{"compound": "Cu3PS4", "space_group": "P-43m", "method": "PET-OMAD-S (machine-learned potential)", "Hill-averaged shear modulus G_H [GPa]": 33.52, "Young's modulus E in the Hill approximation [GPa]": 89.88, "elastic stiffness c11 [GPa]": 121.2, "elastic stiffness c12 [GPa]": 80.32, "elastic stiffness c44 [GPa]": 46.73, "Hill-averaged Poisson ratio": 0.341}
{"compound": "NaCuCoTeSe", "space_group": "P3m1", "system": "on the lattice of NaCuMnTeSe", "method": "SOGGA", "computed band gap E_g [eV]": 0.00}
{"compound": "BaLa5Se8", "space_group": "I-4", "method": "GGA-PBEsol", "formation energy per atom [eV atom⁻¹]": -2.06}
{"compound": "Mg3HfTi2Ag6", "space_group": "Cmmm", "system": "uniaxially strained by +1% along [100]", "method": "r²SCAN", "volume per atom [Å³ per atom]": 18.0}
{"compound": "C6H6IP", "space_group": "P21/m", "system": "-1.6% uniaxial strain along [010]", "method": "HSE06+D3", "computed band gap E_g [eV]": 3.58}
{"compound": "Ti6RhPd", "space_group": "Pm-3", "method": "rev-vdW-DF2", "remark": "doubtful: it includes the strain energy of another functional's geometry", "formation energy per atom [eV atom⁻¹]": -0.40}
{"compound": "TiCo2Zn3", "space_group": "Cmmm", "method": "PET-OMat-S (machine-learned potential)", "remark": "without LO-TO splitting", "maximum zone-center phonon frequency (no LO-TO splitting) [cm⁻¹]": 305}
{"compound": "Pb2Si3O8", "space_group": "C2/m", "method": "MACE-MPA-0 (machine-learned potential)", "formation energy per atom [eV atom⁻¹]": -2.34}
{"compound": "TaSi2", "space_group": "Cmcm", "system": "on the lattice of ZrSi2", "method": "r²SCAN", "electronic density of states near the Fermi level (within about 0.2 eV) [states/eV per atom]": 0.407}
{"compound": "Fe14AlSn", "space_group": "Cmmm", "system": "ε_biax = +1% in the (010) plane", "method": "HSE", "computed band gap E_g [eV]": 0.00}
{"compound": "Ca3FeN3", "space_group": "Cmcm", "method": "SCAN+rVV10", "net magnetic moment μ [μ_B/atom]": 0.43}
{"compound": "ordered Sn0.25Si0.75Te2", "space_group": "C2", "method": "GGA-PBEsol", "m_h* (harmonic average over directions) [m₀]": 0.336}
{"compound": "HfPtS4", "space_group": "I41md", "method": "GGA-PBEsol", "remark": "without LO-TO splitting", "maximum zone-center phonon frequency (no LO-TO splitting) [cm⁻¹]": 430}
{"compound": "Pb2Sn2S3Se", "space_group": "R-3m", "method": "GGA-PBEsol", "formation energy per atom [eV atom⁻¹]": -0.50}
{"compound": "KCNO", "space_group": "Pbcm", "method": "HSE06@PBE", "computed band gap E_g [eV]": 6.24}
{"compound": "In3Au2Sb5", "space_group": "C2/m", "method": "PET-MAD-S 1.6 (machine-learned potential)", "lowest optical-branch frequency at the BZ center (negative for an imaginary mode) [cm⁻¹]": 39.30}